DFT results

Calculations on Ta3Ti3WIr5 (Cmm2) (1 + 1 superlattice) with r²SCAN yield a volume of 16 Å^3/atom.

With MACE-MPA-0 (machine-learned potential), we obtain for Ti<sub>2</sub>SiGe (Pmc2<sub>1</sub>, #26) ((1,1) superlattice) a volume of 15 Å^3/atom.